First-principles data

| compound | space group | case | theory | E_vac − E_CBM [eV] |
|---|---|---|---|---|
| Ti2N2O(010) slab | Cmc2_1 | 6.0 Å film | DFT-LDA | 2.89 |
| zinc-blende aluminum monophosphide(110) slab | - | 11.7 Å film | PW91 | 4.34 |